Within DFT (r2SCAN), trigonal Cs2PbF6 [P-3m1, trigonal] (external pressure of 6 GPa) is found to have a change in volume of -14.28 %.

rhombohedral IGZO [R3m, rhombohedral] (external pressure of 8 GPa) was studied in DFT (r2SCAN), where its change in volume equals -3.983 %.

Within DFT (r2SCAN), CdHg3Te4 [R3m] (at 1 GPa) is found to have a change in volume of -2.321 %.

tetragonal ordered Mg0.5Hg0.5S [P-4m2, tetragonal] (external pressure of 1 GPa) was studied in DFT-PBEsol, where its change in volume equals -1.629 %.

Within HSE06+D3, Sr2CdI6 [P-31m] (at 4.5 GPa) is found to have a change in volume of -19.59 %.

Within DFT (r2SCAN), trigonal In3Al3P2Sb4 [P3m1, trigonal] (external pressure of 6 GPa) is found to have a change in volume of -8.482 %.

rhombohedral TlCu2InCl6 [R-3, rhombohedral] (external pressure of 2 GPa) was studied in hybrid DFT (HSE06), where its change in volume equals -9.856 %.

Within DFT (r2SCAN), rhombohedral V4Mo [R-3m, rhombohedral] (external pressure of 8 GPa) is found to have a change in volume of -3.564 %.

tetragonal GaBP2 [P-4m2, tetragonal] (external pressure of 4 GPa) was studied in DFT (r2SCAN), where its change in volume equals -3.118 %.

Within hybrid DFT (HSE06), tetragonal lithium peroxide [P4_2/mnm, tetragonal] (external pressure of 10 GPa) is found to have a change in volume of -15.53 %.

Within r²SCAN+D3(BJ), rhombohedral zirconium disulfide [R-3m, rhombohedral] (external pressure of 1 GPa) is found to have a change in volume of -2.906 %.

Within DFT (r2SCAN), tetragonal ordered Sn0.25Si0.25Ge0.5 [P-4m2, tetragonal] (external pressure of 0.5 GPa) is found to have a change in volume of -0.741 %.

rhombohedral ordered Mg0.25Zn0.75O [R-3m, rhombohedral] (external pressure of 2 GPa) was studied in DFT (r2SCAN), where its change in volume equals -1.054 %.

Within DFT (r2SCAN), trigonal Y2ZrN3 [P-3m1, trigonal] (external pressure of 4 GPa) is found to have a change in volume of -1.915 %.

Cs2PdF6 [P-3m1] (at 5 GPa) was studied in DFT (r2SCAN), where its change in volume equals -12.44 %.

tetragonal Si7C [I-42m, tetragonal] (external pressure of 2.5 GPa) was studied in DFT (r2SCAN), where its change in volume equals -2.023 %.

Within r²SCAN+rVV10, r-BN [R3m] (at 2 GPa) is found to have a change in volume of -4.156 %.

Within DFT (r2SCAN), rhombohedral Ca3La2 [R-3m, rhombohedral] (external pressure of 6 GPa) is found to have a change in volume of -19.45 %.

Within hybrid DFT (HSE06), trigonal LaAgCdSb2 [P3m1, trigonal] (external pressure of 4 GPa) is found to have a change in volume of -6.117 %.

ScZn3InO6 [R3m] (at 2 GPa) was studied in DFT (r2SCAN), where its change in volume equals -1.255 %.

Within DFT-PBEsol, InAu2AsS4 [P1] (at 6 GPa) is found to have a change in volume of -19.50 %.

Within r²SCAN+rVV10, Nb3Se2Te4 [P3m1] (at 2 GPa) is found to have a change in volume of -5.132 %.

Zn5Cu4 [I4/mmm] (at 8 GPa) was studied in DFT (r2SCAN), where its change in volume equals -5.296 %.

Within hybrid DFT (HSE06), rhombohedral AgTaCl6 [R-3, rhombohedral] (external pressure of 1 GPa) is found to have a change in volume of -6.561 %.